Within r2SCAN meta-GGA, an In dangling bond (backed by two As and one O) with added OH near the interface of Al2O3 on In-terminated InAs(001) (in InAs, 0.5 Å from the lower cation-terminated InAs(001)/Al2O3 interface (no. 2)) (remark: one site in one model; shallow levels aren't counted; a lower structure may be missing; the passivant also bonds to other atoms) is found to have a q (E_VBM ≤ E_F ≤ E_CBM, InAs) of 0.00 e.